First-principles data

transition-state theory on rev-vdW-DF2//r²SCAN+rVV10 (no better than guessing on published processes) run on bare TiN(100) versus amorphous Al2O3 with 7.2 OH per nm², initial uptake of bis(ethylbenzene)molybdenum after the inhibitor 3-hexyne (100 Pa; a layer with a one-molecule gap in each cell wherever it stays), precursor at 10 Pa (remark: this method missed its lab check on sticking probabilities; first steps on ideal surfaces, not a film's selectivity; one patch of a glass that a learned potential made; the limits are for a further step that takes 1 s or no time; the slab has a lower form; this approach missed its lab check on selectivity; uptake on Al2O3 may be too low; uptake on TiN(100) is rough) finished: lower bound on log₁₀(r_TiN(100)/r_Al2O3) at 250 °C = 3.9, lower bound on log₁₀(r_TiN(100)/r_Al2O3) at 350 °C = -0.5, log10(r_TiN(100)/r_Al2O3) upper bound (250 °C) = 7.3, log10(r_TiN(100)/r_Al2O3) upper bound (350 °C) = 4.5